Calculations on the etch step (*Si)2(*SiCl)SiCl + HCl(g) → (*Si)2SiCl2 + *SiHCl (HCl breaking the Si-Si dimer bond) on Si(100)(2×1)-Cl, one Cl atop each dimer atom (A = 1.18 nm² per surface cell) with transition-state theory on r2SCAN+rVV10 (remark: this method missed its lab check on barriers; a lower path may exist) yield a log10 of the reaction rate per free site (s⁻¹) from the gas at 1 Torr and 25 °C of -22.7, a log10 of the reaction rate per free site (s⁻¹) from the gas at 1 Torr and 250 °C of -11.9, a log10 of the reaction rate per free site (s⁻¹) from the gas at 1 Torr and 600 °C of -6.0, a log10 of the unimolecular rate constant in s⁻¹ at 25 °C, adsorbed state to transition state of -16.6 and a log10 of the unimolecular rate constant in s⁻¹ at 250 °C, adsorbed state to transition state of -5.0.

With transition-state theory on rev-vdW-DF2//r2SCAN+rVV10, we obtain for the ligand transfer F* + NbCl5 → Cl* + NbFCl4, which hands Cl to a top Si atom (originally bonded to 3 O and 1 F) on alpha-cristobalite SiO2 (101) surface bearing 4.9 F per square nanometre (A = 1.63 nm² per surface cell) (remark: r2SCAN+rVV10 missed its lab check on barriers; a higher saddle may lie on the way) a log10 of the reaction rate per free site (s⁻¹) from the gas at 1 Torr and 150 °C of -9.4, a log10 of the reaction rate per free site (s⁻¹) from the gas at 1 Torr and 250 °C of -7.6, a log10 of the reaction rate per free site (s⁻¹) from the gas at 1 Torr and 350 °C of -6.4, a log10 of the unimolecular rate constant in s⁻¹ at 150 °C, adsorbed state to transition state of -0.4, a log10 of the unimolecular rate constant in s⁻¹ at 250 °C, adsorbed state to transition state of 1.9 and a log10 of the unimolecular rate constant in s⁻¹ at 350 °C, adsorbed state to transition state of 3.5.